DFT results

According to transition-state theory on rev-vdW-DF2//r2SCAN+rVV10, tricarbonyl(trimethylenemethane)ruthenium adsorbed on a full inhibitor layer of 1-hexyne (bound by BuCCH → C6H9* + ½ H2; 6.3 per nm²), less one molecule per cell, on bare Ru(0001) (1.57 nm² cell, gas at 10 Pa) (remark: not checked against measurements; with estimated vibrations) has a log10 of the equilibrium fractional coverage by the intact molecule at 250 °C, ignoring reactions of -11.0.